First-principles data

Hg₄TeSe₃ (space group P4̄3m, cubic); PBE (remark: doubtful: it includes the strain energy of another functional's geometry); formation energy referenced to the F4̄3m phases of HgTe and HgSe 7.730 meV/atom